Simulation summary

A vacancy of Si in 3C-SiC [F-43m] (3C polytype, charge +1, spin 1/2, about C2v symmetry) was studied in PBEsol on HSE06 geometries (remark: a lower, rearranged state exists; the state is in doubt; may be spin-contaminated), where its total carbon spin population equals 0.93 electrons and its total silicon spin population equals 0.07 electrons.

Within DD-PBE0 on HSE06 geometries, C on Si's site in β-Si3N4 [P63/m] (charge -3, spin 1/2, about C1 symmetry) (remark: this charge is never the stable one) is found to have a total carbon spin population of 0.69 electrons, a total nitrogen spin population of 0.22 electrons and a total silicon spin population of 0.09 electrons.

Within hybrid DFT (HSE06), carbon in an interstitial position in α-quartz silicon(IV) oxide [P3221, no. 154] (charge state +1, total spin 1/2, approximate point group C1) (remark: a lower, rearranged state exists) is found to have a total carbon spin population of 0.22 electrons, a total oxygen spin population of 0.58 electrons and a total silicon spin population of 0.20 electrons.